Computed values

Calculations on bcc SF6 (space group Im-3m, No. 229) with the Bethe-Salpeter equation for an X-ray absorption spectrum (on r2SCAN's bands) yield a BSE absorption cross-section at the first F K-edge peak of 2.91 Mb.
Calculations on NaMn2Cl6 (space group C2/m, No. 12) with r2SCAN yield a cell volume per atom of 24 Å^3/atom.
With isotropic Eliashberg theory in r2SCAN, we obtain for YZrN2 (space group R-3m, No. 166) a superconducting transition temperature from isotropic Eliashberg theory of 1.8 K.
With r2SCAN+rVV10, we obtain for Rb2TcBr6 (space group Fm-3m, No. 225) an enthalpy of formation of -1.3 eV per atom.
With a calculation of the electrons' pair interaction (RPA screening on LDA's bands), we obtain for rock salt ScS a screened Coulomb interaction parameter μ of 0.27.
With r2SCAN+U, we obtain for Mg9V10O24 (space group P-1, No. 2) a volumetric mass density of 4.07 g/cm^3 and an energy relative to competing phases of 87 meV atom⁻¹.
Calculations on MgCd3S4 (space group Pmn21) with HSE06 yield a calculated band-gap energy of 2.7 eV.
Calculations on a (001)-oriented surface of CaB2C2 (space group I4/mcm, No. 140) with r2SCAN+rVV10 (remark: may be polar) yield a surface formation energy of 2.0 J m-2.